First-principles data

We ran r²SCAN on CoIr2 (No. 71) (remark: the magnetic order is undecided) and found that its maximum local magnetic moment is 1.77 μB, its magnetization is 0.48 T, its unsigned degree of spin polarisation at E_F is 1 % and its energy of the lowest non-ferromagnetic order relative to the ferromagnetic state is 0.0 meV per magnetic atom.